First-principles data

(101)-oriented MnPt<sub>4</sub>Ni<sub>5</sub> surface [No. 83], 9.2 Å thin film | HSE06 | WF: 4.46 eV
Y4Ru2Ag, (0001) film, about 8 Å thick (on the ordered crystal's own axes), with La for the outermost Y | LDA | WF: 2.46 eV
Zr<sub>4</sub>S<sub>7</sub>Se, Cl<sub>S</sub> (site 3 of 3) in a sheet, 1/21 substitution | PBEsol (remark: doubtful) | WF: 5.17 eV
Ca3Pd2As4 [C2/m], (110) surface, 8.1 Å film | HSE12s+SOC | WF: 3.78 eV
NbTe<sub>5</sub> [No. 63], free-standing 2D crystal, number of layers: 2 | rVV10 | WF: 4.39 eV
(001)-oriented TiMnSb surface [No. 129], 18.1 Å thin film | PBEsol | WF: 3.66 eV
(110)-oriented ZrTiPdIn surface [No. 99], 12.8 Å thin film | WC | WF: 4.06 eV
(100)-oriented MgZr<sub>3</sub> surface [No. 59], 10.3 Å thin film | HSE12s | WF: 4.09 eV
Ti<sub>2</sub>W<sub>3</sub>, slab model of the (0001) surface, approximately 9 Å thick, {111} in cubic notation, with aluminum replacing the outermost titanium | PBEsol | WF: 4.57 eV
(11-20)-oriented CoAuIn<sub>3</sub> surface [No. 156], 9.0 Å thin film | HISS | WF: 4.49 eV
Y6As5Bi [C2/m], (010) surface, 6.2 Å film | r2SCAN | WF: 3.76 eV
(10-10)-oriented CoPt<sub>5</sub> surface [No. 189], 4.1 Å thin film | r2SCAN | WF: 5.08 eV